* NaSCN·2H2O (C2/c), holes: r2SCAN+SOC highest power factor over relaxation time (300 K) 4.8 ×10¹⁰ W/(m K² s), highest power factor over relaxation time (600 K) 5.2 ×10¹⁰ W/(m K² s), highest power factor over relaxation time (900 K) 5.3 ×10¹⁰ W/(m K² s)
* RbBe₂P₃O₁₀ (C2/c, No. 15), hole carriers: HSE06+SOC (remark: The holes are so heavy that they may hop rather than move in bands, which the calculation assumes) highest power factor over relaxation time (300 K) 3.2 ×10¹⁰ W/(m K² s), highest power factor over relaxation time (600 K) 2.1 ×10¹⁰ W/(m K² s), highest power factor over relaxation time (900 K) 1.7 ×10¹⁰ W/(m K² s)
* Sr7Sn(BO3)6 (R-3), holes: HSE06+SOC (remark: The holes are so heavy that they may hop rather than move in bands, which the calculation assumes) highest power factor over relaxation time (300 K) 4.9 ×10¹⁰ W/(m K² s), highest power factor over relaxation time (600 K) 6.1 ×10¹⁰ W/(m K² s), highest power factor over relaxation time (900 K) 6.0 ×10¹⁰ W/(m K² s)
* ErSeI (Pmmn), holes: r2SCAN+SOC highest power factor over relaxation time (300 K) 9.7 ×10¹⁰ W/(m K² s), highest power factor over relaxation time (600 K) 23 ×10¹⁰ W/(m K² s), highest power factor over relaxation time (900 K) 33 ×10¹⁰ W/(m K² s)
* calcium peroxide (CaO₂) (C2/c, No. 15), hole carriers: HSE06+SOC highest power factor over relaxation time (300 K) 25 ×10¹⁰ W/(m K² s), highest power factor over relaxation time (600 K) 42 ×10¹⁰ W/(m K² s), highest power factor over relaxation time (900 K) 48 ×10¹⁰ W/(m K² s)
* tantalum nickel selenide (Ta₂NiSe₅) (Cmcm, No. 63), hole carriers: r2SCAN+SOC (remark: The undoped crystal's own electrons and holes change the coefficient by 10 μV/K or more up to 10²⁰ per cm³ at 300 K, up to 10²¹ at 600 K and up to 10²¹ at 900 K, and the second set's often at heavier doping and lower temperature too. Those values, of which some even have their sign reversed, hang on the overlap, and on giving electrons and holes the same relaxation time. r2SCAN can close a real gap. HSE06 gives these bands no gap) highest power factor over relaxation time (300 K) 5.5 ×10¹⁰ W/(m K² s), highest power factor over relaxation time (600 K) 3.9 ×10¹⁰ W/(m K² s), highest power factor over relaxation time (900 K) 1.4 ×10¹⁰ W/(m K² s)
* palmierite-type strontium orthovanadate, electron transport: r2SCAN+SOC highest power factor over relaxation time (300 K) 14 ×10¹⁰ W/(m K² s), highest power factor over relaxation time (600 K) 20 ×10¹⁰ W/(m K² s), highest power factor over relaxation time (900 K) 20 ×10¹⁰ W/(m K² s)
* Ag₂HgGeTeS₃ (Cm, No. 8), electron transport: HSE06+SOC highest power factor over relaxation time (with a coefficient of at least 100 microvolt per K, 600 K) 4.1 ×10¹⁰ W/(m K² s), highest power factor over relaxation time (with a coefficient of at least 100 microvolt per K, 900 K) 8.1 ×10¹⁰ W/(m K² s)
* MgZrN₂ (Pnma, No. 62), hole carriers: r2SCAN+SOC highest power factor over relaxation time (300 K) 5.2 ×10¹⁰ W/(m K² s), highest power factor over relaxation time (600 K) 17 ×10¹⁰ W/(m K² s), highest power factor over relaxation time (900 K) 37 ×10¹⁰ W/(m K² s)
* β-lithium gallate, electron transport: HSE06+SOC highest power factor over relaxation time (300 K) 2.7 ×10¹⁰ W/(m K² s), highest power factor over relaxation time (600 K) 7.5 ×10¹⁰ W/(m K² s), highest power factor over relaxation time (900 K) 13 ×10¹⁰ W/(m K² s)
* baddeleyite-type niobium oxynitride (P2₁/c, No. 14), hole carriers: r2SCAN+SOC highest power factor over relaxation time (with a coefficient of at least 100 microvolt per K, 300 K) 13 ×10¹⁰ W/(m K² s)
* BaIn2As2 (P2/m), holes: r2SCAN+SOC (remark: The undoped crystal's own electrons and holes change the coefficient by 10 μV/K or more up to 10¹⁸ per cm³ at 600 K and up to 10¹⁹ at 900 K, and the second set's often at heavier doping and lower temperature too. Those values hang on the gap, and on giving electrons and holes the same relaxation time. r2SCAN usually makes a gap too narrow. HSE06 gives these bands a gap of 0.67 eV) highest power factor over relaxation time (300 K) 3.9 ×10¹⁰ W/(m K² s), highest power factor over relaxation time (600 K) 9.1 ×10¹⁰ W/(m K² s), highest power factor over relaxation time (900 K) 16 ×10¹⁰ W/(m K² s)